First-principles data

Ta5AlSi2 [I4/mcm], Ge substituting for Si, 6.25% Ge by vdW-DF3-opt1 → density of states within about 0.4 eV of the Fermi level 0.295 states/eV per atom
Mg2CdHgSe4 [P3m1], (11-20) surface, 6.4 Å film by N12 (remark: doubtful: it includes the strain energy of another functional's geometry) → surface energy 0.27 J/m2
Pt6ZnSb [No. 123], neutral platinum vacancy defect (next to 8 Pt and 4 Zn), 32-site supercell by HSE06 → density of states within about 0.4 eV of the Fermi level 0.389 states/eV per atom
SrAg2In5, (010) film, roughly 12 angstroms thick, using the ordered phase's crystallographic axes, outermost indium atoms replaced by gallium by HSE03 → density of states within about 0.2 eV of the Fermi level 0.353 states/eV per atom
Ba3SnCl2 [Immm] by PET-OMat-S (machine-learned potential) → formation energy -1.60 eV/atom
CsNaTe(100) surface [No. 129], 5.2-Å-thick slab by PBEsol → ionization energy 2.95 eV
CrPd3Cu3, (0001) film, ca. 11 Å thick, in the ordered crystal's own setting by HISS (remark: not the ground state) → density of states within about 0.2 eV of the Fermi level 0.274 states/eV per atom, spin polarisation near the Fermi level 13.76 %, largest spin moment on one atom 3.976 μB
Cu2CdSiS4 [No. 121] by PET-MAD-S 1.6 (machine-learned potential) → shear modulus (Hill average) 26.85 GPa, Young's modulus (Hill average) 72.01 GPa, elastic constant C11 101.3 GPa, elastic constant C12 69.43 GPa, elastic constant C13 63.29 GPa, elastic constant C33 87.77 GPa
La3Ga4Cl [No. 140], aluminum replacing gallium, 1 out of 16 by MACE-MPA-0 (machine-learned potential) → substitution energy 0.40 eV
Ca4Zn3In(100) surface [No. 139], 13.0-Å-thick slab by HSE06 → theoretical band gap 0.00 eV
ordered HfSe1.75S0.25 [No. 6] by rVV10 → hole mass (harmonic mean over directions) 0.269 m_e, shear modulus (Hill average) 18.59 GPa, Young's modulus (Hill average) 47.47 GPa, highest zone-centre vibration of the computed cell 279.0 cm⁻¹, energy of mixing from HfS2 and HfSe2 in the R-3m structure 1.422 meV/atom, Poisson's ratio (Hill average) 0.277
Y3Co2(10-10) surface [No. 164], 11.9-Å-thick slab by HSE06 (remark: doubtful: it includes the strain energy of another functional's geometry) → surface energy 1.52 J/m2
Mg2Co3CuO8 [No. 160], rhodium replacing cobalt, 1 out of 6 by PBEsol → net spin moment of the cell 4 μB, largest spin moment on one atom 0.391 μB
D019 Fe3Ge, palladium replacing germanium, 1 out of 6 by PBEsol → substitution energy 0.80 eV
Ni2CuAl3 [No. 11], neutral aluminum-on-nickel antisite defect (site 1 of 2), supercell size: 24 atoms, reference: pure elements by PBEsol → formation energy 2.20 eV
CoTiRhSe4 [No. 8] by r²SCAN → largest spin moment on one atom 1.752 μB
ZrNiGe [No. 129] by PBEsol → density of states within about 0.4 eV of the Fermi level 0.595 states/eV per atom
Li8TeSe3O16 [No. 3], neutral lithium vacancy defect (site 2 of 5), 28-site supercell by r²SCAN → net spin moment of the cell 1 μB, largest spin moment on one atom 0.589 μB
ordered Sn0.3Ge0.7 [No. 44], neutral germanium vacancy defect (site 3 of 7), 30-site supercell by r²SCAN → mean outward shift of the defect site's first shell of neighbours -0.242 Å, largest shift of a host atom 0.431 Å
Mg2LaY2(001) surface [No. 63], 8.2-Å-thick slab by PBEsol → surface energy 0.97 J/m2
Ca2AlGeAs(010) surface [No. 11], 8.5-Å-thick slab by SevenNet-0 (machine-learned potential) → surface energy 0.71 J/m2
Hf2ZrSnS8 [C2/m] by r2SCAN+rVV10 (remark: doubtful: the gap is so narrow that the bands may be inverted) → mean electron effective mass 0.21 m_e
Mg2Tl(10-10) surface [No. 189], 14.1-Å-thick slab by HSE06 (remark: doubtful: it includes the strain energy of another functional's geometry) → surface energy 0.61 J/m2
ordered PbS0.5Te0.5 [No. 160] by LDA → volume 29.3 Å³/atom